compound & symmetry & method & remark & result \\
\hline
Y$_2$MoO$_5$ (yttrium molybdenum oxide) & P$\bar{1}$, No. 2 & DFT (r2SCAN) & the magnetic order is undecided & largest local moment 0.21 μB; magnetic polarization J 0.04 T; energy of the lowest non-ferromagnetic order relative to the ferromagnetic state -1 meV per magnetic atom \\
Ba$_2$Mn$_2$OSe$_2$F$_2$ & I4/mmm, No. 139 & DFT (r2SCAN) & - & largest local moment 4.02 μB; magnetic polarization J 0.00 T; energy of the lowest non-ferromagnetic order relative to the ferromagnetic state -118 meV per magnetic atom \\
InCrBr$_7$ (indium chromium bromide) & P$\bar{1}$, No. 2 & r2SCAN+U+rVV10 & the magnetic order is undecided & largest local moment 2.92 μB \\
MnRh3Sb4 & C2/m & r2SCAN+rVV10 & - & largest local moment 3.74 μB; magnetic polarization J 0.00 T; absolute spin polarisation at the Fermi level 0.00 %; energy of the lowest non-ferromagnetic order relative to the ferromagnetic state -39 meV per magnetic atom \\
V2OS2 & I4/mmm & r2SCAN+D4 & - & largest local moment 1.24 μB; magnetic polarization J 0.00 T; absolute spin polarisation at the Fermi level 0.00 %; energy of the lowest non-ferromagnetic order relative to the ferromagnetic state -29 meV per magnetic atom \\
NiIn2GeO6 & R3 & r2SCAN+U & - & largest local moment 1.71 μB; magnetic polarization J 0.00 T; energy of the lowest non-ferromagnetic order relative to the ferromagnetic state -1 meV per magnetic atom \\
Li$_2$CoSn$_5$ intermetallic & C2, No. 5 & DFT (r2SCAN) & the magnetic order is undecided & largest local moment 1.30 μB; magnetic polarization J 0.00 T; absolute spin polarisation at the Fermi level 0.00 %; energy of the lowest non-ferromagnetic order relative to the ferromagnetic state -4 meV per magnetic atom \\
Ba3Sc2P4 & R-3m & DFT (r2SCAN) & the magnetic order is undecided & largest local moment 0.17 μB; magnetic polarization J 0.02 T; absolute spin polarisation at the Fermi level 54 %; energy of the lowest non-ferromagnetic order relative to the ferromagnetic state 0.0 meV per magnetic atom \\
Fr$_2$BiCu$_3$F$_{11}$ (francium bismuth copper fluoride) & Cm, No. 8 & r2SCAN+U & the magnetic order is undecided & largest local moment 0.81 μB; magnetic polarization J 0.04 T; energy of the lowest non-ferromagnetic order relative to the ferromagnetic state -24 meV per magnetic atom \\
Co$_3$Pd$_4$ intermetallic & I4/mmm, No. 139 & DFT (r2SCAN) & the magnetic order is undecided & largest local moment 2.14 μB; magnetic polarization J 0.89 T; absolute spin polarisation at the Fermi level 67 %; energy of the lowest non-ferromagnetic order relative to the ferromagnetic state 4 meV per magnetic atom \\
HfMo$_2$Mn intermetallic & P4mm, No. 99 & DFT (r2SCAN) & - & largest local moment 3.41 μB; magnetic polarization J 0.00 T; absolute spin polarisation at the Fermi level 0.00 %; energy of the lowest non-ferromagnetic order relative to the ferromagnetic state -8 meV per magnetic atom \\
ZnRuF$_7$ (zinc ruthenium fluoride) & C2/m, No. 12 & r2SCAN+rVV10 & - & largest local moment 1.54 μB; magnetic polarization J 0.00 T; energy of the lowest non-ferromagnetic order relative to the ferromagnetic state -3 meV per magnetic atom \\